r2SCAN+rVV10 gives an isolated slab with 8 metal-atom layers built from bulk P21/c HfO2 in the (101) orientation (H2O adsorbed on both faces, 2 per 41 Å² on each) (remark: not checked against measurements) an effective coordination number (ECN) in cation layer 1 from the surface, top and bottom averaged of 5.8, an effective coordination number (ECN) in cation layer 2 from the surface, top and bottom averaged of 6.7, an effective coordination number (ECN) in cation layer 3 from the surface, top and bottom averaged of 6.65 and an effective coordination number (ECN) in cation layer 4 from the surface, top and bottom averaged of 6.7.
r2SCAN+rVV10 predicts that a free-standing ZrO2 slab (parent phase: tetragonal P42/nmc, orientation: (110), cation layers: 2) (indices based on a 3.6 × 3.6 × 5.2 Å unit cell, bare surfaces, symmetry preserved) (remark: not checked against measurements; keeps its phase only while its symmetry is held) has an effective coordination number (ECN) in cation layer 1 from the surface, top and bottom averaged of 4.7.
r2SCAN+rVV10 predicts that a vacuum-separated Hf0.5Zr0.5O2 (101) slab containing 4 cation planes and constructed from the non-centrosymmetric orthorhombic structure (space group Pca2_1) (spontaneous polarization along c, Hf/Zr/Hf/Zr plane sequence, 1 OH⁻/37 Å² added to the + face, 1 H⁺/37 Å² to the − face) (remark: not checked against measurements) has an eff. coordination no., cation layer 1 from the positive-polarization side of 5.1, an eff. coordination no., cation layer 2 from the positive-polarization side of 6.6, an eff. coordination no., cation layer 3 from the positive-polarization side of 6.6 and an eff. coordination no., cation layer 4 from the positive-polarization side of 5.1.